Calculated properties

compound; symmetry; method; result
Pd₃Ag₄; Immm; r2SCAN; "imaginary part of the interband dielectric function at 0.5 eV 13; imaginary part of the interband dielectric function at 0.75 eV 19; imaginary part of the interband dielectric function at 1 eV 22; imaginary part of the interband dielectric function at 1.25 eV 21; imaginary part of the interband dielectric function at 1.5 eV 17; imaginary part of the interband dielectric function at 2 eV 13"
RbMgUTe3; P21/m; r2SCAN+rVV10; volume 38.3 Å³ per atom
Sc₂HfSi₂; P4/mbm; r2SCAN; "saturation magnetic polarisation Js 0.058 T; spin polarization of the density of states at the Fermi level -16 %"
BaHfZnAs₃; P2₁/m; r2SCAN+rVV10; "position of the reflectivity dip 480 nm; reflectance at the dip minimum 31 %"